DD-PBE0 on HSE06 geometries gives the (N_O + Na_i) complex in quartz (SiO2) (P3_221) (charge -1, spin 1/2, about C1 symmetry, nucleus: O with 2 Si at 1.59 to 1.66 Å, 1.66 Å from the atom with the most spin) (remark: this charge is never the stable one) an isotropic ¹⁷O HFCC of -14.2 MHz, an electron–nuclear dipolar coupling constant T for ¹⁷O (A∥ = A_iso + 2T) of -1.94 MHz, a ¹⁷O quadrupolar coupling constant C_Q of -5.45 MHz and a N↑ − N↓ in the atom's Voronoi cell of 0.013 electrons. ωB97M-V/C-PCM//B3LYP-D4 gives F⁻ attack on the Si-Si bond of SiH2-SiH2 in the ring SiH2(SiH2)5 in aqueous solution (amorphous-silicon cluster model) (3 additional explicit water molecules, 1 M etchant, associative mechanism) (remark: this method missed its lab check; the change with temperature is unreliable) a log10 of the Eyring rate constant per bond (s⁻¹) at 80 °C and 1 M etchant of -1.4. HSE06 on r2SCAN geometries gives a Ga atom (neighbours O at 1.86, 1.87 and 1.88 Å; H at 1.58 Å; nearest metal Ga at 3.03 Å; 1.58 Å from the defect) at an O vacancy holding one H (charge -1; as H on metal; the missing O was bonded to 1 In and 2 Ga; nearest metals Ga at 1.8 Å, Ga at 2.0 Å, In at 2.5 Å, Zn at 3.3 Å and Ga at 3.4 Å) in non-crystalline In–Ga–Zn oxide with [In]:[Ga]:[Zn] = 1:4:1 (remark: such values missed their lab check; a learned potential made the glass; it may ionize in a larger cell; metals trap two of the electrons, and in HSE06 such forms are almost never as stable as charge +1) a ⁷¹Ga quadrupolar coupling constant C_Q of 21.9 MHz and a quadrupole asymmetry parameter η of 0.32. HISS gives the point defect C_O in rutile SnO2 (P4_2/mnm) (net spin moment: 0 μB for charge +4, 1 μB for charge +3, metastable defect configuration for charge +3) (remark: it has rearranged away from the named sites; one charge is never the lowest (negative U); the same atoms are lower as another defect; an unsure charge correction; such values missed their lab check) a vertical photoionisation energy for electron release from charge state +3 of 2.12 eV and a vertical photoluminescence energy for hole capture at charge +3 of 1.94 eV.